cubic vanadium germanide VGe (space group #198) / r2SCAN / formation energy -0.26 eV/atom
orthorhombic vanadium chromium aluminum boride VCr2AlB4 (space group #47), no spin / r2SCAN / shear modulus 214 GPa / Young's modulus 505 GPa
tetragonal Mg-Hf-Ni compound MgHf2Ni9 (space group #123) / r2SCAN (remark: the magnetic order is undecided) / net magnetic moment 0.11 μB/atom
Ba24Zr5WO36 (space group P-3) / HSEsol / formation energy -2.93 eV/atom
monoclinic magnesium zinc selenide MgZn2Se3 (space group #9) / a calculation of effective masses (r²SCAN on HSE06's structure, without spin-orbit coupling) / holes' distance to the next band at their edge 0.01 eV
Sm10Te19 (space group P42/n) / r²SCAN+rVV10 / density 7.43 g/cm³ / energy above competing phases -12 meV/atom
trigonal Cu-Zn compound Cu2Zn (space group #164) / rev-vdW-DF2 / formation energy -0.03 eV/atom
monoclinic hafnium vanadium oxide HfVO4 (space group #12) / r²SCAN+U / free energy of adsorbed OH 0.40 eV
tetragonal calcium tin telluride CaSn4Te5 (space group #139) / optB86b-vdW / net magnetic moment 0.00 μB/atom
(0001) rhombohedral yttrium boride YB surface (space group #166) / r2SCAN / adsorption energy of H by r2SCAN -1.07 eV
chalcopyrite AgInS2 (space group I-42d) / HSE06 / complexity factor of the holes in HSE06 1.1 / hole mass in HSE06, in the lightest direction 0.60 mₑ / hole mass in HSE06, in the heaviest direction 1.10 mₑ / least vertical distance from the holes' band to the next, near its edge, in HSE06 0.10 eV / assured complexity factor of the holes in HSE06 1.1 / assured density-of-states mass of the holes in HSE06 0.92 mₑ
(112) orthorhombic Ca-Pt-Cd compound CaPtCd surface (space group #62) / r2SCAN / work function 3.60 eV
cubic gallium chromium telluride GaCr4Te8 (space group #216) / r2SCAN / largest atomic moment 3.12 μB / magnetisation 0.36 T / size of the spin polarisation at Fermi level 65 % / lead of parallel spins over the best other order 9 meV per magnetic atom
MgHgTe2 (space group R3m), gap: HSE06, wavelength: 589, thickness: 500 / an independent-particle absorption spectrum with spin-orbit coupling (r²SCAN, with HSE06's shift) / theoretical height of the onset of absorption above the band gap with spin-orbit coupling 0.09 eV / refractive index at 589 nm with spin-orbit coupling 3.01 / birefringence at 589 nm with spin-orbit coupling 0.075
cubic calcium hafnium oxide Ca6HfO8 (space group #225) / r2SCAN / net magnetic moment 0.00 μB/atom
Ta2MoIr (space group P42/mmc), (221) surface / r2SCAN / surface energy 2.97 J/m2